With r²SCAN, we obtain for the F interstitial next to the O interstitial (F<sub>i</sub>–O<sub>i</sub>) in 4H-silicon carbide (4H polytype, -1 charge state, C site with 4 Si neighbors at 1.88–1.90 Å) (remark: such values missed their lab check; the frozen core may make Si's shifts 10 to 20% too large) an initial-state Si 2p binding-energy shift from the perfect crystal (one atom 1.4 Å from the defect's centre) of -0.15 eV, an initial-state Si 2p binding-energy shift from the perfect crystal (mean over 2 atoms 2.4 Å from the defect's centre) of -0.56 eV, an initial-state Si 2p binding-energy shift from the perfect crystal (one atom 2.8 Å from the defect's centre, the lower in value of 2 sorts there) of -0.28 eV, an initial-state Si 2p binding-energy shift from the perfect crystal (mean over 2 atoms 2.8 Å from the defect's centre, the higher in value of 2 sorts there) of -0.15 eV and an initial-state Si 2p binding-energy shift from the perfect crystal (one atom 4.2 Å from the defect's centre) of -0.55 eV. With ωB97M-V//ωB97X-D3(BJ), we obtain for the gas-phase dissociation Zr(NH2)(NMe2)⁺ → Zr(NMe2) + NH2⁺ (remark: not checked against measurements; a ground state's spin is unsure) a dissociation energy at 0 K of 9.69 eV. Calculations on F⁻ attack on a ScF<sub>2</sub>(H<sub>2</sub>O)-OSc(OH)<sub>2</sub>(H<sub>2</sub>O) cluster representing Sc<sub>2</sub>O<sub>3</sub> with Sc–O bond rupture in aqueous medium (3 additional explicit H₂O, etchant at 1 mol L⁻¹, path starting with binding of the new group at the metal center) with LC-ωPBE-D3(BJ)/SMD//B3LYP-D4 (remark: this method missed its lab check; includes the metal's uptake of water; the metal may hold too few waters; forms with a further bridge, which can be much lower, were left out) yield a Gibbs energy of the reactant complex relative to the separated reactants (25 °C) of -45.6 kJ/mol, a Gibbs energy of the first transition state relative to the separated reactants (Sc-F forms, 25 °C) of -22.8 kJ/mol, a Gibbs energy of the intermediate relative to the separated reactants (with the bond whole and a new group other than water on the metal, 25 °C) of -81.5 kJ/mol, a Gibbs energy of the second transition state relative to the separated reactants (Sc-O breaks, 25 °C) of -30.2 kJ/mol and a Gibbs energy of the product complex relative to the separated reactants (25 °C) of -50.0 kJ/mol. With r²SCAN, we obtain for interstitial hydrogen close to the interface of o-Hf<sub>0.5</sub>Zr<sub>0.5</sub>O<sub>2</sub>(100) with amorphous SiO<sub>2</sub> (4.1 Å into the orthorhombic Hf0.5Zr0.5O2 from interface 1, bonded to 1 O at charge +1, bonded to 1 Hf + 1 Zr at charge -1) (remark: one site in one model; shallow levels aren't counted) a stable charge with the Fermi level at the VBM of orthorhombic Hf0.5Zr0.5O2 of 1 e and a stable charge with the Fermi level at the CBM of orthorhombic Hf0.5Zr0.5O2 of -1 e. Calculations on the aqueous oxidation of the Si-C bond of SiF3-CH3 (a cluster model of a low-k organosilicate) by peracetic acid (3 further explicit waters, etchant at 1 mol/L, multistep oxidation) with ωB97M-V/SMD//B3LYP-D4 (remark: this method missed its lab check) yield an electronic energy of the reactant complex relative to the separated reactants of -23.4 kJ/mol, an electronic energy of the first transition state relative to the separated reactants (2 Si-O bonds form and H transfer) of 23.9 kJ/mol, an electronic energy of the intermediate relative to the separated reactants (adduct) of -11.6 kJ/mol and an electronic energy of the product complex relative to the separated reactants of -383.3 kJ/mol. With DD-PBE0 on r2SCAN geometries, we obtain for an additional molybdenum atom in the amorphous HfSiO<sub>4</sub> matrix (lowest-energy site per supercell, averaged over supercells) (remark: not checked against measurements; a learned potential made the glass; charge or spin leaves the guest in some cells) a transition level above valence band (+1/0) of 5.40 eV. With r2SCAN molecular dynamics, we obtain for a lattice O atom given an initial recoil energy in Si<sub>2</sub>N<sub>2</sub>O (disilicon dinitride oxide) (sinoite lattice with c < b < a, 2-fold Si-coordinated site, cell size 200 atoms, temperature 0 K, [0.31 -1 -0.4] knock-on, 80° off the vector to a bonded neighbour, N atom 4.1 Å ahead with a lateral offset of 0.8 Å, one simulation with 13.1 eV transferred to the struck atom) a kinetic energy of the struck atom (at 27.98 fs) of 1.01 eV, a kinetic energy of the struck atom (at 42.63 fs) of 0.66 eV, a kinetic energy of the struck atom (at 63.68 fs) of 0.26 eV, a kinetic energy of the struck atom (at 95.26 fs) of 0.50 eV, a kinetic energy of the struck atom (at 140.87 fs) of 0.08 eV and a kinetic energy of the struck atom (at 211.05 fs) of 0.02 eV. With RPBE//rev-vdW-DF2, we obtain for an adlayer of atomic N on Ir(211) (1.09 nm² cell) (remark: the surface itself rearranges) a mean formation energy per adsorbate (11.0 per nm², against N2(g)) of 0.62 eV, a mean formation energy per adsorbate (13.7 per nm², against N2(g)) of 0.92 eV, a mean formation energy per adsorbate (16.4 per nm², against N2(g)) of 1.17 eV and a mean formation energy per adsorbate (17.4 per nm², against N2(g)) of 1.25 eV. Calculations on loss of one H atom from adsorbed CH<sub>3</sub>C(CH<sub>2</sub>)NCH to the surface, forming CH<sub>3</sub>C(CH)NCH* and H*, on Si-terminated CoSi<sub>2</sub>(111) with r2SCAN+rVV10//rev-vdW-DF2 (remark: the same calculation in rev-vdW-DF2 missed its lab check) yield an activation barrier from the adsorbed reactant of 0.36 eV. Calculations on the homogeneous gas-phase silylation step SiF<sub>4</sub> + SiH<sub>4</sub> → SiH<sub>3</sub>SiF<sub>3</sub> + HF with ωB97X-D3(BJ) yield a reaction entropy at 298 K and 1 bar of 24.0 J/(mol K) and a zero-point contribution to the reaction enthalpy of -0.3 kJ/mol. With r2SCAN ΔSCF, we obtain for an In atom (with a share of the trapped electrons; neighbours O at 2.17, 2.23, 2.25 and 2.35 Å; nearest metal Ga at 2.70 Å; 1.94 Å from the defect) at an O vacancy (charge 0; the missing O was bonded to 1 In, 1 Ga and 1 Zn; nearest metals Ga at 1.5 Å, In at 1.9 Å, Zn at 3.0 Å, Zn at 3.4 Å and Zn at 3.7 Å) in low-density amorphous InGaZnO<sub>4</sub> (5.24 g/cm³) (remark: not checked against measurements; a learned potential made the glass) a core-level In 3d binding-energy shift (relative to its element's mean in the defect-free film) of 0.20 eV. With a mean-field microkinetic model on RPBE//rev-vdW-DF2 (worse than guessing on published processes), we obtain for an AB-type thermal ALD process for Mo on Mo(110) (A = Mo((CH<sub>3</sub>)<sub>3</sub>CN)2(N(CH<sub>3</sub>)<sub>2</sub>)2, B = HCHO) (doses: 10 Pa for 2 s then 100 Pa for 10 s, with 5 s purges) (remark: this model missed its lab check; the model has no sink for the precursor's carbon, so any that stays limits growth; saturation is unsure, as dense layers rebuild the surface; no growth of Mo, with solid C favoured; that may be false, as this functional puts deposition too far uphill) a net Mo growth per cycle (100 °C) of 0.00 atoms/nm², a net Mo growth per cycle (200 °C) of 0.00 atoms/nm², a net Mo growth per cycle (300 °C) of 0.00 atoms/nm² and a net Mo growth per cycle (400 °C) of 0.00 atoms/nm². With HSE, we obtain for an Au substitutional on Hf (Au<sub>Hf</sub>) in monoclinic hafnium oxide (P2<sub>1</sub>/c, #14) (charge 0, spin 1/2, about C1 symmetry, nucleus: O with 3 Hf at 2.07 to 2.15 Å, 2.7 Å from the atom with the most spin) (remark: this charge is never the stable one) a net p spin on the atom (in its PAW sphere) of 0.018 electrons. With r²SCAN, we obtain for Ru substituting for Ir at the Σ3 (112)[1-10] symmetric tilt grain boundary in IrAl with the CsCl structure (solute replacing Ir at 1.4 Å from the GB plane, coverage of 1 atom per 0.88 nm²) (remark: not checked against measurements) a segregation energy from a substitutional site in bulk IrAl (negative if bound) of 0.36 eV. Calculations on a Ga<sub>2</sub>Se<sub>3</sub> monolayer in the α-In<sub>2</sub>Se<sub>3</sub> structural family (in a form that is polar, but stacked as AbBaC, on its own relaxed lattice) with GGA-PBEsol (remark: not checked against measurements) yield an energy relative to the polar form of 11.10 meV per 5-atom cell. With r2SCAN-D4//ωB97X-D3(BJ), we obtain for gaseous Hf(MeCp)(NMe2) (name: (dimethylamido)(methylcyclopentadienyl)hafnium) (remark: a ground state's spin is unsure) an electronic energy of the triplet relative to the singlet of -0.02 eV. Calculations on barium-doped ZrO<sub>2</sub> in the polar Pca2_1 phase, Ba on 9.38% of cation sites with compensating V_O on 4.69% of O sites (zero stress, single Zr<sub>29</sub>Ba<sub>3</sub>O<sub>61</sub> SQS, single domain, axis 1 ∥ long axis, axis 3 ∥ P (fluorite reference)) with GGA-PBEsol (remark: not checked against measurements; the polar phase is strongly distorted) yield a piezoelectric constant d33 of -2.2 pm/V, a piezoelectric constant d31 of 3.5 pm/V, a piezoelectric constant d32 of -4.1 pm/V, a piezoelectric constant d15 of 8.6 pm/V, a piezoelectric constant d24 of 7.7 pm/V and a piezoelectric constant d33,f of a clamped film (along c) of -2.54 pm/V. Calculations on a 180° domain wall lying on (11-20) in R3c LiNbO<sub>3</sub> (Y wall at +2% equibiaxial strain transverse to P<sub>s</sub>) with r2SCAN+rVV10 (remark: not checked against measurements) yield a wall energy of 160 mJ/m², a barrier for the whole wall to move one step of 37.9 mJ/m², a field that removes the barrier for the whole wall to move at 0 K of 3.0 MV/cm, a change in polarization across the wall of 158.5 μC/cm², an expansion across the wall of -4 pm and a largest Bloch-like polar displacement in the wall of 0.04 Å. With HSE, we obtain for an N dangling bond (backed by two Si and one Ga) near the interface of Si<sub>3</sub>N<sub>4</sub> on the polar faces of GaN (1.3 Å into the amorphous Si3N4 from interface 1, the Ga face, (0001), of GaN against Si3N4, total charge 0, reaction: N-H + H′2 → N-H′ + HH′) (remark: one path at one site in one model; an end point may not be fully relaxed; more than one step, with one saddle converged; not checked against measurements) an energy of the transition state relative to the neutral passivated site alone and H2 in the gas of 2.47 eV. With PW6B95-D3(BJ)//ωB97X-D3(BJ), we obtain for the pre-reaction complex of the gas-phase ligand exchange AlCl3 + Zn(C2H5)2 → Al(C2H5)Cl2 + Zn(C2H5)Cl (spin-zero state) (remark: not checked against measurements) an enthalpy at 298 K relative to the separated reactants of -50.3 kJ/mol. Calculations on the reaction 3 IrH(PF3)4(g) + 5 SiH4(g) → Ir3Si5(s) + 12 PF3(g) + 23/2 H2(g) with ωB97M-V with measured sublimation enthalpies and rev-vdW-DF2's formation energy of the solid (remark: this method missed its lab check) yield a reaction enthalpy at 298 K of 1.55 eV. Calculations on O at an interstitial site in amorphous In-Zn oxide (In:Zn = 1:2 at. ratio) (at a site where it rests at charge 0 as a peroxide ion, with O bonded to Zn at 1.95 Å, Zn at 2.30 Å, In at 2.31 Å, and O bonded to Zn at 1.93 Å, Zn at 2.11 Å, Zn at 2.41 Å, Fermi level at the conduction band minimum, against ½O2) with HISS (remark: a learned potential made the glass; not checked against measurements, and a related check on crystals missed; one site in one model) yield a formation energy (charge 0) of 0.34 eV and a formation energy (charge -2) of -1.65 eV. With ωB97X-D3(BJ), we obtain for the gas-phase ligand exchange AlCl3 + AlH3 → AlHCl2 + AlH2Cl a Al-H distance (new bond in the first product) of 1.56 Å, a Al-H Mayer bond order (new bond in the first product) of 0.96, a Hirshfeld charge on the Al in the first product of 0.54 e, a Al-Cl distance (new bond in the second product) of 2.10 Å, a Al-Cl Mayer bond order (new bond in the second product) of 1.18 and a Hirshfeld charge on the Al in the second product of 0.52 e. Calculations on polar orthorhombic (Pca21) ZrO2 with Gd on 18.8% of the cation sites and compensating vacancies on 4.69% of the O sites (stress-free, one quasi-random Zr26Gd6O61 cell, single domain, axis 1 the long one and 3 along the polarization as counted from fluorite) with GGA-PBEsol (remark: not checked against measurements; the polar phase is strongly distorted; a more distorted form of the stress-free polar phase is lower; linear only in small strains; functionals disagree widely) yield a piezoelectric constant e33 of -0.27 C/m². With r2SCAN+rVV10, we obtain for AlMe2Cl adsorbed on α-cristobalite SiO2(101) with 2.4 OSiMe3 and 2.4 OH per nm² (undissociated, 0.61 molecules/nm²) (remark: not checked against measurements; distant slab atoms move, so it may depend on the cell's size; one of several forms of this termination) an adsorption energy (against half a free [AlMe2Cl]2 molecule) of -0.50 eV. With one-shot HSE06 on r2SCAN+rVV10 orbitals and geometries, we obtain for a free-standing (-101) film of 8 cation layers cut from monoclinic (P21/c) Hf0.5Zr0.5O2 (Hf and Zr in alternate planes, at -1.5% biaxial strain, bare) (remark: not checked against measurements; the k-mesh can miss a band edge) an electron affinity (from the bulk band edge, mean of both faces) of 2.22 eV. Calculations on O-site F in amorphous In-Zn mixed oxide ([In]:[Zn] = 5:1) (In–O bond distances of 2.04, 2.11 and 2.15 Å at this oxygen site before the defect is introduced) with HISS (remark: a learned potential made the glass; not checked against measurements; one site in one model; includes a lasting rearrangement of the glass) yield a transition level below conduction band (+1/-1) of -1.47 eV. With RPBE on rescaled rev-vdW-DF2 geometries, we obtain for one magnesium atom incorporated on the cobalt sublattice of CoAl at 2.1 Å below the Al/Co-terminated (110) face (remark: the same calculation in rev-vdW-DF2 missed its lab check on pure metals) a substitution energy (Mg taken from solid Mg, Co returned to ferromagnetic solid Co) of 1.55 eV and a segregation energy (from the like site 4.1 Å deep, negative if this site is favored) of -0.76 eV. With HSE06 on r2SCAN geometries, we obtain for an O atom (bonded to 2 In and 2 Zn at 1.92 to 2.29 Å) in amorphous InGaZnO_x (In/Ga/Zn molar ratio 5/1/6) (pristine, quenched model 3) (remark: such values missed their lab check; a learned potential made the glass) a quadrupole coupling C_Q of ¹⁷O of -1.79 MHz. With LDA, we obtain for the tetragonal (P42/nmc) phase of HfO<sub>2</sub> doped with Lu on 6.25% of cation sites, with 1.56% of the O sites vacant for charge compensation (zero external stress, random alloy modelled by one Hf<sub>30</sub>Lu<sub>2</sub>O<sub>63</sub> SQS) (remark: not checked against measurements) a calculated band gap (counting any defect levels) of 4.15 eV. With GGA-PBEsol, we obtain for wurtzite AlN with Be on 12.5% of the cation sites and Ti on 12.5% of the cation sites (stress-free, one quasi-random Al36Be6Ti6N48 cell) a longitudinal sound speed along c at open circuit of 9.56 km/s. Calculations on the gas-phase dissociative ionization e⁻ + BMe2(NHtBu) → BMe2⁺ + NHtBu + 2 e⁻ with B2GP-PLYP-D3(BJ)//ωB97X-D3(BJ) (remark: not checked against measurements) yield a thermochemical threshold energy at 0 K of 11.46 eV.